Formula  Space group  Case  expt.  Functional  Result
Mg2SSe  R-3m  at 2.5 GPa  -  RS-DDH  calculated E_g (direct) 4.005 eV
ordered Na₀.₅Li₁.₅SrTe₂  Cm, monoclinic  -  -  HSE06  calculated E_g (direct) 3.395 eV
sodium platinum fluoride Na₂PtF₆  Fm-3m, cubic  -  -  GGA-PBEsol  calculated E_g (direct) 2.558 eV
orthorhombic perovskite MgTiO₃  -  -  MgTiO3 (R-3): band gap = 3.7 eV (298 K)  DD-r²SCANH  calculated E_g (direct) 4.411 eV
lead titanium oxide PbTiO₃  Pm-3m, cubic  with the lattice vectors of PbWO₃  -  HSE06  calculated E_g (direct) 2.797 eV
potassium zirconium oxide KZrO₃  C2/m, monoclinic  -  -  HSEsol+SOC  calculated E_g (direct) 5.184 eV
CH₂ClF  P2₁, monoclinic  -  -  DD-PBE0  calculated E_g (direct) 10.93 eV
Al₃N₂P  Imm2, orthorhombic  (001) biaxial strain, ε_∥ = +1.6%, ε_⊥ = 0  -  r²SCAN  calculated E_g (direct) 0.237 eV
Li₂CdGeBr₆  R3, rhombohedral  -  -  HSE06  calculated E_g (direct) 3.639 eV
potassium magnesium copper selenide KMgCuSe₂  P2/c, monoclinic  under 4 GPa  -  DSH  calculated E_g (direct) 3.957 eV
27R-SiC  -  [1-100] axis strained uniaxially by -1.5%  unstrained SiC (cubic, F-43m): smallest direct gap = 6.0 eV (300 K)  vdW-DF-C09  calculated E_g (direct) 3.118 eV
Th3P4-type Ti₃N₄  I-43d, cubic  -  -  evGW0@r²SCAN  calculated E_g (direct) 0.889 eV
Na2BaSrAs2  P-4m2  -  -  HSE06  calculated E_g (direct) 1.745 eV; hole effective mass (harmonic mean over directions) 1.095 m_0
TiSiC₂  P6₃mc, hexagonal  -  -  EV93  calculated E_g (direct) 1.141 eV
BeZn₃TeS₃  R3m, rhombohedral  -  -  HSE06  calculated E_g (direct) 2.502 eV
Cd3ZnS2Te2  P3m1  at 1.5 GPa  -  HSE06  calculated E_g (direct) 0.989 eV